Calculated properties

Crystal; Symmetry; Case; Theory; Result
Hf3ZrO8; #71; -; DFT (PBE); conduction-band effective mass 0.87 m_0
(11-20)-oriented HfN surface; #186; t_film = 3.5 Å; PET-OMat-S (machine-learned potential); surface formation energy 0.69 J m⁻²
NaAgCl2; #123; -; DFT-LDA; conduction-band effective mass 0.28 m_0
In4AsN3; P-43m; -; DFT (PBE); "crystallographic density Dx 6.303 g/cm^3; average nearest-neighbour interatomic distance 2.283 Å; unit-cell parameter a 5.335 Å; mean As–neighbor distance (4 nearest neighbors) 2.520 Å; mean N–neighbor distance (4 nearest neighbors) 2.249 Å"